First-principles data

an O vacancy near the interface of amorphous Al2O3 on bixbyite In2O3(001), 5.2 Å into the amorphous Al2O3 from interface 1 by hybrid DFT (HSE06) (remark: one site in one model; the defect moves or rebonds away from this site; a nearby site is lower; a lower state of another sort isn't counted; a lower structure may be missing; this method missed its lab check) -> transition level above valence band of bixbyite In2O3 (+2/+1) 2.34 eV